Calculated properties

We ran DD-RSH-CAM on neutral Cu in an interstitial position in zirconium cobalt chloride (Zr6CoCl15) (space group Im-3m, cubic) (supercell of 44 atoms) (remark: doubtful: the cells may be in different spin or electronic states, so their differences needn't come from the stated change) and found that its computed maximum gap around the Fermi energy is 0.651 eV and its maximum site-projected spin moment is 2.255 Bohr magnetons.
We ran r2SCAN on Mg2Y2AgAu3 (space group I4mm) and found that its density is 9.341 g cm⁻³, its mean nearest-neighbour (NN) spacing is 2.926 angstrom, its unit cell dimension a is 4.874 angstrom, its c is 13.85 angstrom, its average distance d_avg from Au to the 14 nearest atoms is 3.189 angstrom and its average distance d_avg from Ag to the 14 nearest atoms is 3.191 angstrom.
We ran PBEsol+DMFT on a Pt dopant on a Ni site in beta-NiC2O4 (1 of 4 replaced) (remark: not the ground state) and found that its max. long-lived d moment (PM state) is 1.894 Bohr magnetons and its largest instantaneous d-electron local moment is 1.924 Bohr magnetons.
When a neutral Sr vacancy defect in double perovskite NbCoSr2O6 (space group Fm-3m, cubic) (40-atom supercell, elemental reference states) is calculated with PBEsol (remark: doubtful), the defect formation enthalpy ΔHf is 6.9 eV.
We ran vdW-DF3-opt1 on a (001) slab of Ta-Nb-Mo compound TaNb5Mo6 (space group Immm, orthorhombic) (13.5 Å thick film) and found that its E_vac − EF is 4.7 eV.
We ran PBEsol on a (110)-oriented slab of Y-Mn-Au compound YMnAu4 (approx. thickness 8 Å, Pd instead of the outermost Au) and found that its total magnetic moment per atom is 0.7 μ_B/atom.
We ran LDA on a sheet of GaSF (space group Pnnm) (1 layer) and found that its valence band maximum below the vacuum level is 8.8 eV.
We ran r2SCAN on a Mg dopant on a Na site in sodium ruthenium fluoride (Na2RuF6) (space group P-31m, trigonal) (1 of 6 replaced) and found that its unit cell dimension a is 5.339 angstrom, its c is 4.552 angstrom, its average distance from the dopant site to its 6 nearest neighbors is 2.042 angstrom and its atomic volume change ΔΩ/Ω0 is -4.473 %.